First-principles data

1. single Ir atom on free-standing monolayer 1H-MoS2 with a V_MoS3 vacancy complex (one Mo and three neighbouring S, cut from the upper face): r2SCAN+rVV10 (remark: this method missed its lab check) binding energy at the most stable site, relative to the free atom (positive = bound) 8.09 eV, lowest-energy-site energy with respect to bulk iridium -0.51 eV, energy change from an adatom on the pristine sheet to the most stable site -4.89 eV
2. β-Ga2O3, substitutional phosphorus on the oxygen site, charge +2, spin 1/2, on the O site with 3 Ga at a mean 1.91 Å, about C1 symmetry, nucleus: O with 3 Ga at 1.82 to 1.92 Å, 3.07 Å from the atom with the most spin: HSE06 (remark: this charge is never the stable one) ¹⁷O Fermi contact term -13.1 MHz, anisotropic ¹⁷O hyperfine coupling constant b (A∥ = a + 2b) -5.10 MHz, electric quadrupole interaction constant eQV_zz/h of O-17 6.64 MHz, quadrupolar asymmetry parameter η_Q 0.18, Voronoi atomic spin population ρ 0.031 electrons, N_s↑ − N_s↓ in the atom's PAW sphere 0.002 electrons
3. amorphous oxide with a metal composition of In:Ga:Zn = 2:3:1, Ga atom (bonded to 4 O at 1.83 to 1.85 Å), defect-free, quenched sample 2: r2SCAN with semicore states (remark: such values missed their lab check; a learned potential made the glass) nuclear quadrupole coupling constant C_Q of ⁷¹Ga -8.1 MHz
4. amorphous oxide with a metal composition of In:Ga:Zn = 3:1:2, Zn atom (neighbours O at 1.90, 1.93, 1.98 and 2.00 Å; nearest metal In at 2.74 Å; 3.99 Å from the defect) at interstitial H (charge +1; as a hydroxyl; nearest metals In at 2.6 Å, In at 2.6 Å, In at 2.7 Å, Ga at 2.8 Å and Ga at 2.9 Å): r2SCAN (remark: such values missed their lab check; a learned potential made the glass) ⁶⁷Zn NMR quadrupolar coupling parameter C_Q -19.9 MHz, η_Q 0.30
5. wurtzite CoO(0001) with 5.7 bridging OH per nm² (a model of cobalt's native oxide), reaction [C2H3O2]* + Ru(EtCp)2 → EtCp* + [C2H3O2]Ru(EtCp)* (Ru(EtCp)2 = bis(ethylcyclopentadienyl)ruthenium) at a full inhibitor layer of acetic acid (bound by AcOH + OH* → C2H3O2* + H2O; 5.7 per nm²), less one molecule per cell,, 1.40 nm² cell, gas at 10 Pa: transition-state theory on optB88-vdW//r2SCAN+rVV10 (remark: not checked against measurements; from a constrained structure, not a true saddle; the final products' energy is unknown; this method nearly closes the oxide's gap; with estimated vibrations) log10 of the net turnover frequency in s⁻¹ at 150 °C, neglecting competing reactions -45.4, log10 of the net turnover frequency in s⁻¹ at 250 °C, neglecting competing reactions -37.0, log10 of the net turnover frequency in s⁻¹ at 350 °C, neglecting competing reactions -31.3
6. bare Mo(110), reaction C5H7N2* + H2 → IMe + H* at a full inhibitor layer of 1,3-dimethylimidazol-2-ylidene (bound by IMe → C5H7N2* + ½ H2; 2.6 per nm²), 1.54 nm² cell, gas at 10 Pa: transition-state theory on r2SCAN+rVV10 (remark: this method missed its lab check on layers' densities and losses; a lower path may exist; the saddle may be that of another motion) E_a(from adsorbed state, 250 °C) in the Arrhenius rate law 0.70 eV, log₁₀ of the Arrhenius prefactor for the surface reaction starting from the adsorbed state, in s⁻¹, at 250 °C 10.8, log k (base 10, k in s⁻¹) for the surface reaction from the adsorbed state at 250 °C 4.0, log10(k_rev/s⁻¹) at 250 °C -0.3, log10 of the reaction probability at 250 °C -17.5
7. Zn-doped polar orthorhombic Hf0.5Zr0.5O2 (Pca2₁) with Zn on 6.25% of cation sites and charge-compensating vacancies on 3.12% of O sites, stress-free, one quasi-random Hf15Zr15Zn2O62 cell, uniform polarization reversal through the tetragonal structure: PBEsol (remark: the same calculation in r2SCAN+rVV10 missed its lab check; real films switch at far lower fields) intrinsic coercive field from the maximum slope of the switching path, forward 10.2 MV/cm, intrinsic E_c from the steepest slope of the path (backward) 8.5 MV/cm
8. hydroxylated α-Al2O3(1-102), with 4.1 terminal OH and 4.1 bridging OH per nm², surface Al atom (bonded to 5 O, and to Cl of the adsorbate; 1.7 Å below the adsorbate-free surface's top heavy atom; one of 2 alike) beside the adsorbed product of the step O-H* + HfCl4 → O-HfCl3* + HCl, coverage 0.82 per nm²: r2SCAN on r2SCAN+rVV10 geometries (remark: the product may have lower forms) net Bader charge of the aluminum atom in the ground state 2.50 e, q_Bader(Al) with the core hole (hole charge included) 2.89 e, spread of the Al 2p3/2 initial-state shifts across like atoms (highest minus lowest) 0.11 eV
9. EI fragmentation pathway RhF + e⁻ → Rh⁺ + F + 2e⁻ (gas phase): ωB97M-V//ωB97X-D3(BJ) (remark: not checked against measurements; an atom's spin-orbit lowering may be too small) thermochemical onset at 0 K 11.34 eV
10. amorphous Nb2O5 with one added Ru atom, mean over cells' lowest sites: r2SCAN+rVV10 on r2SCAN geometries (remark: not checked against measurements; a learned potential made the glass; charge or spin leaves the guest in some cells; an electronic state is unsure) (+/2+) thermodynamic transition level above the valence band edge 2.36 eV
11. an O vacancy near the interface of amorphous Al2O3 on amorphous InGaZn4O7, 6.4 Å into the amorphous InGaZn4O7 from interface 1, total charge +1, reaction: H in the O vacancy → the vacancy + H on a nearby anion: r2SCAN + transition-state theory with a kT/h prefactor (remark: one path at one site in one model; not checked against measurements) log10 k_f (k_f in s⁻¹, ZPE-corrected) at 125 °C 1.4, log10 k_f (k_f in s⁻¹, ZPE-corrected) at 400 °C 6.3
12. α-cristobalite SiO2(101) at a surface fluorine density of 4.9 nm⁻², ligand transfer F* + SiCl(CH3)3 → Cl* + SiF(CH3)3, which hands Cl to a top Si atom (originally bonded to 3 O and 1 F), 1.63 nm² cell: HSE06-D3(BJ)//r2SCAN+rVV10 (remark: r2SCAN+rVV10 missed its lab check on barriers) reaction barrier with respect to the adsorbed reactant 1.96 eV, E_TS relative to the separated reactants 1.48 eV, reverse barrier from the adsorbed products 1.72 eV, highest overall barrier between any state and a later state, with the desorption step counted 1.96 eV
13. clean CoSi2(111) surface with Si–Co–Si trilayer termination, surface Si atom (bonded to 3 Co and Si, and to S of the adsorbate; 0.1 Å above the adsorbate-free surface's top heavy atom; one of 2 alike) beside reacted COS (split into CO (on Co) and S (on Co and Si)), coverage 0.91 per nm²: RPBE ΔSCF on r2SCAN+rVV10 geometries (remark: its lab check passed, but had no case like this; other products may be lower) Si 2p3/2 core-level binding energy relative to E_F (calibrated against one experimental peak) 99.23 eV, Si 2p3/2 binding energy shift relative to the substrate peak -0.26 eV
14. cleavage of the Si–N bond of the silicon nitride cluster model Si(NH2)2(OH)-NHSiH3 by H2SO4 in aqueous solution, 3 further explicit waters, etchant at 1 mol/L, its parts already together, associative path: ωB97M-V/C-PCM//B3LYP-D4 (remark: this method missed its lab check; in ωB97M-V/SMD it lies below a neighboring minimum, so is no barrier from that side) TS4 Gibbs energy ΔG referenced to the separate reactants at 25 °C (transfer of hydrogen) -76.3 kJ mol⁻¹
15. one Ru adatom on Ru(0001) with substitutional Mg at x = 0.25 in the first atomic layer: transition-state theory on RPBE with PBEsol's prefactor (remark: not checked against measurements; the added element's arrangement is assumed; the prefactor is assumed, and may be tenfold off) rate per path of the adatom exchange mechanism with a surface-layer atom at 25 °C 6.4e-27 s⁻¹, rate per path of the adatom exchange mechanism with a surface-layer atom at 100 °C 4.1e-19 s⁻¹, rate per path of the adatom exchange mechanism with a surface-layer atom at 250 °C 3.2e-10 s⁻¹, rate per path of the adatom exchange mechanism with a surface-layer atom at 400 °C 2.7e-05 s⁻¹
16. slab model of the orthorhombic Pca21 HfO2 (011) surface (free-standing, 8 cation layers), polar axis c, with 1 × (O replaced by 2 F) on each face per 37 Å² cell: r2SCAN+rVV10 (remark: not checked against measurements; it may have no barrier to the lower form; only metastable) vacuum level difference between the polar faces (positive minus negative) -1.32 eV
17. clean Co(0001), band of the wag of CH2 bonded to C and S (mixed with the rock of CH3 bonded to C; one mode per cell) at the reacting site after the step EtSH → SEt* + H* (EtSH dissociates at a bond to H), 0.8 nm² cell: r2SCAN+rVV10 (remark: such values missed their lab check in r2SCAN+rVV10; the product may have lower forms) band position (harmonic approximation) 1240 cm^-1, harmonic vibrational frequency upon H-to-D isotopic substitution 983 cm^-1
18. bare, unpassivated (001) surface of the C54 polymorph of TiSi2, surface Ti atom (bonded to 8 Si, and to F of the adsorbate; 0.2 Å above the adsorbate-free surface's top heavy atom) beside reacted octafluorocyclobutane (split into F (on Ti), C4F5 (on Ti) and 2 × F (on Si and Ti)), coverage 0.64 per nm²: PBEsol ΔSCF on r2SCAN+rVV10 geometries (remark: its lab check passed, but had no case like this; the thin slab distorts; the surface is metastable, as it has a lower form; other products may be lower) Ti 2p3/2 binding energy shift relative to the substrate peak 1.01 eV
19. gas-phase ion-pair formation e⁻ + SiMe(OEt)3 → SiMe(OEt)2⁺ + OEt⁻ + e⁻: PBE0-D3(BJ)//ωB97X-D3(BJ) (remark: not checked against measurements) thermochemical onset at 0 K 9.27 eV
20. gas-phase dissociation SnMe3Br → SnMe3 + Br: PBE0-D3(BJ)//ωB97X-D3(BJ) (remark: not checked against measurements) bond dissociation energy D_0 3.70 eV
21. bare amorphous InGaZnO4, surface Zn atom (bonded to 4 O; 1.8 Å below the adsorbate-free surface's top heavy atom) beside intact adsorbed RuCp2, coverage 0.86 per nm²: r2SCAN on r2SCAN+rVV10 geometries (remark: one small patch, and a learned potential made the glass; a bond of the surface opens) net Bader charge of the zinc atom in the ground state 1.28 e, q_Bader(Zn) with the core hole (hole charge included) 1.86 e
22. RhAl in Pm-3m, H trapped at a vacancy of Al, H next to 2 Rh and 1 Al: PBEsol on rescaled r2SCAN geometries (remark: not checked against measurements) binding energy of interstitial hydrogen to the vacancy excluding ZPE (positive for attraction) 0.96 eV, zero-point-corrected vacancy binding energy E_bind of interstitial H (ZPE from r2SCAN, positive when binding is favorable) 0.97 eV
23. Ir(EtCp)(chd) adsorbed on Ir(111), chd: 1,3-cyclohexadiene: r2SCAN+rVV10//rev-vdW-DF2 (remark: the same calculation in rev-vdW-DF2 missed its lab check on binding energies) harmonic Gibbs free energy of adsorption at 10 Pa and 200 °C -0.30 eV, harmonic Gibbs free energy of adsorption at 10 Pa and 300 °C 0.00 eV, harmonic Gibbs free energy of adsorption at 10 Pa and 400 °C 0.30 eV
24. amorphous indium zinc oxide with an atomic In:Zn ratio of 5:1, In atom (bonded to 6 O; 3.48 Å from the defect) at interstitial H (charge -1; as a hydroxyl; nearest metals In at 2.5 Å, In at 2.6 Å, In at 2.6 Å, In at 2.7 Å and In at 3.0 Å): LAK on r2SCAN geometries (remark: such values missed their lab check, which had only other elements; a learned potential made the glass; it may ionize in a larger cell; metals trap two of the electrons, and in HSE06 such forms are almost never as stable as charge +1; includes a lasting rearrangement of the glass) ¹¹⁵In nuclear quadrupole coupling constant (C_Q) 275 MHz